With r²SCAN+rVV10, we obtain for an isolated slab with 8 metal-atom layers built from bulk P21/c Hf0.5Zr0.5O2 in the (110) orientation (alternating Hf/Zr layers, coverage of 4 H2O per 38 Å² surface cell on each side) (remark: not checked against measurements; some molecules are loosely bound and turn easily; sensitive to the arrangement of H) a ⟨d(OH–cation)⟩ for OH shared by 3 cations (lower-vacuum-level surface) of 2.25 angstrom, a mean net charge per OH from Bader analysis (bound to 3 cations, lower-vacuum-level face) of -0.70 e, a mean Bader charge of H2O bound to no cations (at the face with the lower vacuum level) of 0.00 e, a ⟨d(H2O–cation)⟩ for H2O bound to 1 cation (lower-vacuum-level surface) of 2.20 angstrom and an atoms-in-molecules (AIM) charge averaged over H2O species bonded to 1 cation on the face with the lower-lying vacuum level of -0.01 e.

With r²SCAN+rVV10, we obtain for an isolated slab with 8 metal-atom layers built from bulk P21/c ZrO2 in the (110) orientation (with 3 adsorbed HF per face in a 39 Å² surface unit cell) (remark: not checked against measurements) a mean metal–ligand bond length of surface OH species attached to 3 metal centres of 2.29 angstrom, an average q_Bader of surface OH bound to 3 cations of -0.69 e, an average M–H2O bond length for surface H2O coordinated to 1 cation of 2.23 angstrom and an average net charge from Bader analysis of surface H2O coordinated to 1 metal center of 0.05 e.

With r²SCAN+rVV10, we obtain for a freestanding HfO2 membrane with (101) faces and 2 cation layers, derived from the tetragonal P42/nmc polymorph (Miller indices referred to a 3.6 × 3.6 × 5.2 Å cell, 4 H2O adsorbed per 45 Å² surface cell on each side) (remark: not checked against measurements; it may have no barrier to the lower form; only metastable) a mean metal–ligand bond length of surface OH species attached to 3 metal centres of 2.36 angstrom, an average q_Bader of surface OH bound to 3 cations of -0.71 e, an average M–H2O bond length for surface H2O coordinated to 1 cation of 2.47 angstrom and an average net charge from Bader analysis of surface H2O coordinated to 1 metal center of -0.02 e.

With r²SCAN+rVV10, we obtain for the 6-cation-layer α-Ga2O3(11-20) slab (corundum, R-3c) in vacuum (Miller indices referred to a 5.0 × 5.0 × 13.4 Å cell, 4 H2O adsorbed per 39 Å² surface cell on each side) (remark: not checked against measurements; some molecules are loosely bound and turn easily; sensitive to the arrangement of H) a ⟨d(OH–cation)⟩ for OH shared by 3 cations (lower-vacuum-level surface) of 2.05 angstrom, a mean net charge per OH from Bader analysis (bound to 3 cations, lower-vacuum-level face) of -0.67 e and a mean Bader charge of H2O bound to no cations (at the face with the lower vacuum level) of 0.01 e.